HSE06-D3(BJ)//r²SCAN+rVV10 predicts that the etch step CF3I(g) → CF3 (on 1 O) + I (on 2 Ga), with the surface's Ga-O formed, and Ga-O and Ga-O parted (CF3I breaking its C-I bond) on pristine β-Ga₂O₃(010) (supercell cross-section 1.37 nm²) (remark: its electronic state is in doubt; the surface is metastable, as it has a lower form) has a calculated E_gap (thin slab, incl. surface states, TS) of 1.11 eV.
r²SCAN+rVV10 predicts that the reaction Zn-O-H* + InMe3 → Zn-O-InMe2* + CH4 (next cycle's ligand exchange; following O-H* + ZnMe2 → O-ZnMe* + CH4 and then O-ZnMe* + H2O → O-Zn(OH)* + CH4; the grafted Zn is bonded to one O and one OH of the surface) on α-cristobalite SiO2(101) with 4.9 single silanols per nm² (1.63 nm² cell) (remark: other bonds change too) has a calculated band gap of the thin slab after the reaction step (surface states included, any gas-phase product removed) of 5.17 eV.
r²SCAN+rVV10 predicts that the reaction C2H5* + H* → C2H6(g) (recombinative desorption) at two top atoms that face each other across a trough (Ga-C2H5 and P-H) on otherwise bare GaP(110) surface (slab area 1.25 nm² per cell) (remark: its k-points omit Γ, so the gap may be too wide) has a calculated E_LUMO − E_HOMO of the thin slab before the step (surface states counted) of 1.74 eV, a calculated energy gap of the thin slab including surface states at the reaction's saddle point of 1.78 eV and a calculated band gap of the thin slab after the reaction step (surface states included, any gas-phase product removed) of 1.88 eV.
HSE06-D3(BJ)//r²SCAN+rVV10 gives the reaction N2H4(g) + Cl* → N2H3* + HCl(g) (exchange with a surface group; the molecule's H atom bonds to the surface group's Cl atom, and the rest of the molecule stays on the surface) at a surface Ga atom on otherwise bare GaN(11-20) surface (with H bound to one N next to the site, in a cell of 1.14 nm²) (remark: its k-points omit Γ, so the gap may be too wide) a calculated E_LUMO − E_HOMO of the thin slab before the step (surface states counted) of 3.69 eV, a pre-reaction HOMO level of the slab relative to E_vac of -6.79 eV, a pre-reaction slab LUMO (vs. vacuum) of -3.11 eV, a calculated band gap of the thin slab after the reaction step (surface states included, any gas-phase product removed) of 3.73 eV, an ε_HOMO of the product slab relative to the vacuum level after removal of any volatile product of -5.72 eV and a slab LUMO energy relative to vacuum after the reaction step (any gaseous product removed) of -1.98 eV.
HSE06-D3(BJ)//r²SCAN+rVV10 predicts that the etch step (*Ge)2(*GeH)GeBr + HBr(g) → (*Ge)(*GeH)GeBr2 + *GeH (HBr breaking the Ge-Ge back bond) on (2×1)-reconstructed Ge(100) surface with each dimer atom capped by a single H (supercell cross-section 1.28 nm²) (remark: its k-points omit Γ, so the gap may be too wide) has a calculated thin-slab energy gap before the reaction step, taking surface states into account of 1.75 eV, an E_HOMO (slab, before reaction, vs. vacuum) of -5.41 eV, an E_LUMO (slab, before reaction, vs. vacuum) of -3.65 eV, a calculated thin-slab band gap including surface states after the reaction step and removal of any gaseous product of 1.74 eV, a position of the slab's highest occupied electronic level after the step and loss of any gaseous product (vacuum level set to zero) of -5.66 eV and a lowest unoccupied energy level of the slab relative to vacuum after the reaction step and removal of any gaseous product of -3.93 eV.
HSE06-D3(BJ)//r²SCAN+rVV10 predicts that the etch step F2(g) → F (on the site's neighbour Si) + F (on the site's own Si), with the surface's Si-Si parted (the first reaction of F2 near the Si-Si back bond of (*Si)(*SiF)2SiF) on Si(110), with one F on each top Si atom (1.25 nm² cell) (remark: its k-points omit Γ, so the gap may be too wide) has a calculated thin-slab energy gap before the reaction step, taking surface states into account of 2.43 eV, an E_HOMO (slab, before reaction, vs. vacuum) of -7.36 eV, an E_LUMO (slab, before reaction, vs. vacuum) of -4.93 eV, a calculated E_gap (thin slab, incl. surface states, TS) of 1.47 eV and a calculated band gap of the thin slab with adsorbed products, including surface states of 2.45 eV.
HSE06-D3(BJ)//r²SCAN+rVV10 gives the etch step (*GeCl)(*Si)2SiCl + Cl2(g) → (*Si)2SiCl2 + *GeCl2 (Cl2 breaking the Si-Ge dimer bond) on Cl-terminated Si₀.₅Ge₀.₅(100)-(2×1) with one Cl per dimer atom (Si site with initial bond lengths Si–Cl 2.05 Å, Si–Si 2.34 and 2.36 Å, Si–Ge 2.47 Å, cleavage of the 2.47 Å bond, 1.22 nm² surface cell) (remark: its k-points omit Γ, so the gap may be too wide; one random arrangement of the alloy) a calculated thin-slab energy gap before the reaction step, taking surface states into account of 1.89 eV, an E_HOMO (slab, before reaction, vs. vacuum) of -6.56 eV, an E_LUMO (slab, before reaction, vs. vacuum) of -4.67 eV and a calculated band gap of the thin slab with adsorbed products, including surface states of 1.97 eV.
HSE06-D3(BJ)//r²SCAN+rVV10 predicts that the reaction AsH3(g) → AsH2* + H* (dissociative adsorption) at the two atoms of one dimer (bare As and bare As) on clean AlAs(001)-c(4×4)β (the dimer is the middle one of its block, 1.28 nm² cell) (remark: its k-points omit Γ, so the gap may be too wide; other bonds change too) has a calculated thin-slab band gap including surface states with the products adsorbed of 1.13 eV.